First-principles data

We ran hybrid DFT (HSE06) on tetragonal Rb2Na9LiO6 (space group P-4m2) and found that its calculated direct band gap is 3.36 eV.

We ran r²SCAN+U on monoclinic NdMnReO6 (space group P21) (remark: 4f levels left out) and found that its calculated direct band gap is 1.60 eV.

We ran DFT-PBEsol on tetragonal copper(I) perrhenate (space group I-4) and found that its calculated direct band gap is 1.97 eV.

When rhombohedral RaSrTh2O6 (space group R3) is calculated with DFT (r2SCAN), the calculated direct band gap is 4.17 eV.

Experiment gives LaB3O6 (C2/c) a density of 4.2 g/cm³ (single crystal, X-ray density, X-ray diffraction). When monoclinic lanthanum metaborate (space group P21) is calculated with hybrid DFT (HSE06), the calculated direct band gap is 7.22 eV, the D_calc is 5.02 g/cc and the E_compound − E_competing phases is 10 meV atom⁻¹.

When KBaLu(BO3)2 (space group R3m) is calculated with hybrid DFT (HSE06), the calculated direct band gap is 5.93 eV.

When Na5Fe3O8 (space group P-1) is calculated with r²SCAN+U, the calculated direct band gap is 0.77 eV.

We ran hybrid DFT (HSE06) on orthorhombic YAlF6 (space group Imma) and found that its calculated direct band gap is 9.74 eV.

When rhombohedral V7O6F2 (space group R-3m) is calculated with r²SCAN+U+rVV10, the calculated direct band gap is 2.85 eV.

When rhombohedral KCdBr3 (space group R3c) is calculated with hybrid DFT (HSE06), the calculated direct band gap is 2.70 eV.

We ran hybrid DFT (HSE06) on tetragonal K3O(NO2) (space group I4cm) and found that its calculated direct band gap is 1.39 eV.

When rhombohedral Na7Re2N7 (space group R3) (NM calculation) is calculated with DFT (r2SCAN), the calculated direct band gap is 2.43 eV.